Calculated properties

## Fe₃Hf₂Sn (space group P6₃/mmc, hexagonal)
PBEsol results
lattice parameter a: 5.055 Å
lattice parameter c: 8.229 Å
mass per unit volume: 11.73 g/cm3
average nearest-neighbor distance ⟨d_NN⟩: 2.577 Å
shortest interatomic distance: 2.334 Å

## Ag₃Sc₃Se₅Te (space group P31m, trigonal)
PET-MAD-S 1.6+D3(BJ) (machine-learned potential) results
modulus of rigidity (Hill average): 24.17 GPa
Hill-averaged Young's modulus: 64.88 GPa
largest normal-mode wavenumber at the simulation cell's Brillouin-zone center: 262.6 cm⁻¹
mixing enthalpy with respect to P3̄m1 ScAgTe₂ and P3̄m1 ScAgSe₂: 3.531 meV/atom
isotropic Poisson ratio (VRH): 0.342
isotropic aggregate V_P: 4.059 km s⁻¹

## CsCaSbBr6 (space group P312), (11-20) surface, 3.7 Å film
PBEsol results
conduction band minimum below the vacuum level: 4.05 eV

## Cd₂Pb₈S₃Se₆Te (space group Pm, monoclinic)
GAM results
electron effective mass: 0.25 m₀

## GdScGe (space group I4/mmm), (100) surface, 4.2 Å film
HSE06 results
remark: doubtful: it includes the strain energy of another functional's geometry
surface formation energy: 1.19 J/m^2

## BiNi₂O₈Sb (space group Imm2, orthorhombic)
CHGNet 0.3.0 (machine-learned potential) results
v_t (polycrystal): 2.221 km s⁻¹
Debye temperature from elastic constants: 328.0 K

## MgYPd2 (space group P4/mmm), Ag substituting for Mg, 1 in 8
mBEEF results
DOS near E_F (about ±0.4 eV): 0.384 states/eV per atom

## (101̄0) Co₅Fe surface (space group P6̄2m, hexagonal), 7.4-Å-thick slab
r2SCAN results
magnetic moment: 1.96 μ_B/atom

## CN₄Ti₈ (space group R3̄m, rhombohedral), neutral Ar interstitial (Arᵢ), 26-site supercell, all Δμ = 0 relative to the elemental phases
r2SCAN results
remark: doubtful
ΔE_f: 7.68 eV

## Fe₂Pt₃V (space group P4/mmm, tetragonal)
r2SCAN results
magnetic moment: 1.09 μ_B/atom

## YCuOSe (space group P4/nmm), (100) surface, 9.6 Å film
LDA results
remark: doubtful: it includes the strain energy of another functional's geometry
surface formation energy: 1.05 J/m^2

## (0 1 0) ordered Hg₀.₅Zn₀.₅S surface (space group Pna2₁, orthorhombic), 7.9-Å-thick slab
r2SCAN results
surface formation energy: 0.33 J/m^2

## Ca2ScPd3As4 (space group P-4m2), Lu substituting for Sc, 1 in 4
PBEsol results
DOS near E_F (about ±0.4 eV): 0.375 states/eV per atom

## FeCo3Ni2 (space group P3m1), (11-20) surface, 6.1 Å film
HSE06 results
remark: doubtful: it includes the strain energy of another functional's geometry
surface formation energy: 1.80 J/m^2

## Ga₂NbV₂ (space group P4/mbm, tetragonal), Fe substituting for vanadium (Fe_V), 1/12 substitution
LDA results
DOS near E_F (about ±0.4 eV): 0.700 states/eV per atom
degree of spin polarisation around E_F: 2.41 %
total spin magnetic moment of the cell: 1.796 Bohr magnetons
largest local spin magnetic moment μ_spin: 1.634 Bohr magnetons

## (0 1 0) AuBaScSe₃ surface (space group P2₁/m, monoclinic), 10.2-Å-thick slab
r²SCAN+SOC results
conduction band minimum below the vacuum level: 3.84 eV

## CrIr₄PdRh₂ (space group P4̄m2, tetragonal)
r2SCAN results
average volume per atom: 14.0 A^3/atom

## In₂S₃ (space group Pbam, orthorhombic), sheet, layer count 2
HISS results
conduction band minimum below the vacuum level: 4.34 eV

## At₂Cd, sheet
HSE12 results
ionization potential: 6.61 eV

## Ti3Nb3Si4 (space group Amm2), Mn substituting for Ti (6-fold site), 1 in 9
MACE-MPA-0 (machine-learned potential) results
substitution energy E_sub: 1.47 eV

## MoNi₅ (space group Cmmm, orthorhombic), Fe substituting for Ni (FeNi) (site 3 of 3), 1/30 substitution
PET-OMat-S (machine-learned potential) results
substitution energy E_sub: 0.16 eV

## triclinic CaGe₂O₅, Mo substituting for Ge (MoGe) (site 2 of 3), 1/12 substitution
r²SCAN+rVV10 results
substitution energy E_sub: -0.21 eV

## (101̄0) CSbTi₂ surface (space group P6₃/mmc, hexagonal), 8.3-Å-thick slab
HSE06 results
WF: 3.43 eV

## Ni₂PPd (space group Cmcm, orthorhombic)
r²SCAN+rVV10 results
DOS near E_F (about ±0.2 eV): 0.414 states/eV per atom